Calculated properties

0.5 ML O(3-fold hollow)/Mo(110)-(2×1), surface Mo atom (bonded to O and 10 Mo, and to O of the adsorbate; 1.1 Å below the adsorbate-free surface's top heavy atom) beside intact adsorbed H2O2, adsorbed at an areal density of 0.89/nm² by PBEsol ΔSCF on r²SCAN+rVV10 geometries (remark: at best metastable, as a reacted form is lower) -> Mo 3d5/2 core-level binding energy relative to EF (calibrated against one experimental peak) 228.05 eV, Mo 3d5/2 core-level shift with respect to the substrate line 0.15 eV